Q: What does PET-OMat-S (machine-learned potential) give for a sheet of InCl3?
A: The average in-plane Young's modulus of the sheet is 17.71 N/m.